Formula & Symmetry & Functional & Reflectance (450 nm) [%] & Reflectance (550 nm) [%] & Reflectance (633 nm) [%] & Reflectance (650 nm) [%] \\
\hline
Ni2Y2SiC & Immm, No. 71 & DFT (r2SCAN) & 44 & 45 & 41 & 41 \\